formula & space group & system & method & result \\
\hline
CdCl2-type NiCl2 & R-3m & double counting: following, kelvin: 600 & PBEsol+DMFT at 600 K & share of the density of states projected onto magnetic ions at the poorer edge of that gap 56 % \\
Mn$_{4}$Co$_{3}$Ge & P-6m2 & - & DFT (r2SCAN) & shear modulus of elasticity 62 GPa; Young's modulus (Y) 152 GPa \\
Cr5Ge & C2/m & - & DFT (r2SCAN) & formation energy per atom 0.02 eV atom⁻¹ \\
NaCoTaO4 & P1 & - & r2SCAN+U & calculated E$_{gap}$ 2.39 eV \\